Calculated properties

crystal & space group & system & functional & remark & result \\
\hline
MoNi3 & P63/mmc & (10-10) surface, 4.3 Å film & r²SCAN & - & average distance from each atom to its closest neighbor 2.408 Å; slab thickness between the outermost nuclei 2.389 Å; shortest interatomic distance 2.404 Å \\
ordered InTe0.4Se0.2S0.4 (11-20) & R-3m & 6.2 Å thick film & PBEsol & - & surface formation energy 0.3 J/m2 \\
ordered CaNi2Al0.5Ga1.5 & C222 & - & HSE06 & - & density of states N(E) averaged over approximately EF ± 0.4 eV 0.389 states/eV per atom \\
Nb6MoCr & I4/mmm & Cu substituting for Cr, 1 in 4 & PBEsol & - & density of states N(E) averaged over approximately EF ± 0.4 eV 1.018 states/eV per atom \\
As4Ge2Sn & P-42m & Ga at the Ge position (GaGe), substituted fraction x = 1/8 & HSE06 & doubtful: it includes the strain energy of another functional's geometry & substitutional energy 0.1 eV \\
InPdPtY (110) & F-43m & 7.1 Å thick film & HSEsol & - & vacuum work function 3.8 eV \\
CsGdS2 & P6_3/mmc & neutral Cs-site vacancy (VCs), 32-atom simulation cell & r²SCAN & - & net spin magnetic moment per cell 55 Bohr magnetons; largest atomic spin magnetic moment 7.000 Bohr magnetons \\
S3Sb6Se2Te4 & Cm & two-dimensional crystal, 1-layer slab & HSE06+D3 & - & average distance from each atom to its closest neighbor 2.800 Å; height difference Δz between the highest and lowest atoms 7.349 Å; lattice parameter a 4.067 Å; lattice parameter b 21.11 Å \\
GePd2 & P31m & Bi at the Ge position (BiGe) (site 1 of 2), substituted fraction x = 1/9 & r²SCAN & - & substitutional energy 1.8 eV \\
ordered Sn0.5Ge0.5Se2 & P1 & Te at the Se position (TeSe) (site 3 of 4), substituted fraction x = 1/24 & r²SCAN & - & substitutional energy 0.5 eV \\
CuLi14MnO9 & P3 & neutral Li-site vacancy (VLi) (site 4 of 6), 25-atom simulation cell & PBEsol & - & density of states N(E) averaged over approximately EF ± 0.4 eV 0.341 states/eV per atom; largest atomic spin magnetic moment 2.274 Bohr magnetons \\
AlAu2 & I4_1/amd & - & LDA & - & density of states N(E) averaged over approximately EF ± 0.2 eV 0.308 states/eV per atom \\
ordered W0.25Mo0.75S0.5Se1.5 & Pm & - & r2SCAN50 & - & calculated widest gap in the density of states around EF 2.953 eV; calculated E_LUMO − E_HOMO 2.953 eV \\
AgAlCd2Se4 & I-42m & - & SCAN+rVV10 & doubtful & reciprocal of the direction-averaged inverse hole effective mass 0.408 m0 \\
manganese mononitride (MnN) & I4/m & (100) surface plane, 11.1 Å thick film & r²SCAN & doubtful & vacuum work function 4.1 eV \\
Hf2Rh3Zr3 & Immm & - & r²SCAN & - & formation energy per atom -0.6 eV atom⁻¹ \\
PtAuAg2 & R-3m & - & PBEsol & without LO-TO splitting & ω_max(Γ) 181 cm^-1 \\
IrMgO6Sr (11-20) & P312 & 5.2 Å thick film & MACE-MPA-0 (machine-learned potential) & doubtful & surface formation energy 0.6 J/m2 \\
VW8 (100) & I4/mmm & 18.8 Å thick film & MACE-MPA-0 (machine-learned potential) & - & surface formation energy 4.2 J/m2 \\
MgPbSn4Se6 & P2/m & neutral O interstitial, 24-atom cell, from the pure elements & vdW-DF2 & doubtful: it includes the strain energy of another functional's geometry & E_form -0.9 eV \\
Au2Nb3 & I4/mmm & Pt at the Nb position (PtNb) (next to 2 Au and 12 Nb), substituted fraction x = 1/15 & r²SCAN & - & substitutional energy 0.1 eV \\
AuNiPdTi & - & thin (100)-oriented layer, with a thickness of about 8 Å & PBEsol & - & vacuum work function 4.6 eV \\
Ag2SnSTe2 & Cmc21 & - & PBEsol & without LO-TO splitting & ω_max(Γ) 273 cm^-1 \\
Ga2Ni4SrY2 (010) & C2/m & 8.1 Å thick film & r²SCAN & - & average distance from each atom to its closest neighbor 2.509 Å; slab thickness between the outermost nuclei 6.969 Å; shortest interatomic distance 2.333 Å \\